DFT results

r²SCAN predicts that trigonal AgLaCaF₆ (#143) has a 4d-projected electron count per Ag site in the occupied bands of 9.9, a mean energy of the filled silver 4d states measured from the valence band edge of -0.56 eV, a 5d-projected electron count per La site in the occupied bands of 0.9, a mean energy of the filled lanthanum 5d states measured from the valence band edge of -4.05 eV, a 4f-projected electron count per La site in the occupied bands of 0.2 and a mean energy of the filled lanthanum 4f states measured from the valence band edge of -3.32 eV.
r²SCAN predicts that tetragonal Pt₂RhCr (#139) has an interband ε2 at 0.5 eV of 116, an interband ε2 at 0.75 eV of 78, an interband ε2 at 1 eV of 58, an interband ε2 at 1.25 eV of 51, an interband ε2 at 1.5 eV of 41 and an interband ε2 at 2 eV of 25.
r²SCAN predicts that monoclinic Ga₂InN₃ (#9) has a 4p-projected electron count per Ga site in the occupied bands of 1.0, a mean energy of the filled gallium 4p states measured from the valence band edge of -3.40 eV, a 2p-projected electron count per N site in the occupied bands of 4.2 and a mean energy of the filled nitrogen 2p states measured from the valence band edge of -2.63 eV.
r²SCAN predicts that tetragonal FeTaSc₂ (#99) has a heat of formation of 0.06 eV per atom.
r2SCAN+U shifted to the HSE06 gap gives CaAcCr2O8 (I-4m2) an energy at which direct absorption first reaches 10 per micrometre of 1.82 eV and a limiting efficiency of a 0.5-micrometre-thick solar cell based on the direct absorption spectrum of 15.5 %.
r2SCAN+U predicts that triclinic Re₃FeLa₅O₁₆ (#2) has an electron effective mass of 7.70 m₀.
r²SCAN gives orthorhombic Co₅B₁₆ (#51) a bare plasma frequency ωpl of 2.39 eV, a r.m.s. Fermi speed of 2.75 ×10⁵ m/s, a ρ·λ of 25.2 ×10⁻¹⁶ Ω m², a min. plasma freq. of 2.15 eV, a highest plasma frequency ωp in any direction of 2.52 eV and a resistivity × MFP along the best axis of 23.6 ×10⁻¹⁶ Ω m².
r2SCAN+U predicts that rhombohedral FeSiP₃O₁₁ (#167) has a mean Bader basin volume V_Bader of Fe of 7.5 Å^3, a mean Bader basin volume V_Bader of Si of 2.7 Å^3, a mean Bader basin volume V_Bader of P of 2.8 Å^3 and a mean Bader basin volume V_Bader of O of 15.9 Å^3.
r²SCAN predicts that tetragonal Zr₂HfMg (#123) has a N(EF) of 0.96 per eV per atom.
r²SCAN gives C15 Fe₂Lu an average volume per atom of 15.6 Å³/atom.
r²SCAN gives cubic V₄Cu₃NaO₁₂ (#204) a shear elastic modulus of 126 GPa, an E of 322 GPa, a Poisson's ratio ν of 0.27, a D_calc of 5.37 g/cm³, a bulk modulus under hydrostatic loading of 238 GPa and a universal anisotropy factor AU of 0.17.
r²SCAN gives orthorhombic SnRhCuSe₄ (#74) a ∂Eg/∂p of 0.7 meV/GPa, a calculated volumetric deformation potential of the energy gap of -0.06 eV, a calculated change in the smallest direct energy gap per unit volumetric strain of -0.63 eV and a bulk modulus under hydrostatic loading of 79.3 GPa.
r²SCAN gives tetragonal NiCoScB₂ (#119) an elastic constant C11 of 388 GPa, an elastic constant C12 of 168 GPa, an elastic constant C13 of 125 GPa, an elastic constant C33 of 353 GPa, an elastic constant C44 of 168 GPa and an elastic constant C66 of 217 GPa.
r2SCAN+rVV10 predicts that tetragonal Bi₅SnLa₈ (#82) has an average QTAIM charge of La of 1.29 e, an average QTAIM charge of Sn of -1.91 e and an average QTAIM charge of Bi of -1.68 e.
r²SCAN gives cubic PtIrTiMg (#216) a reflectance at 450 nm of 48 %, a reflectance at 550 nm of 45 %, a reflectance at 633 nm of 51 % and a reflectance at 650 nm of 53 %.
r²SCAN gives Zr3NiPd3As4 (Pm) an EFG Vzz (Ni) of 4.08 ×10²¹ V/m², an EFG asymmetry (Ni) of 0.33, an absolute value of the nuclear quadrupole coupling constant of nickel of 16.0 MHz and a highest Ni NQR frequency of 8.13 MHz.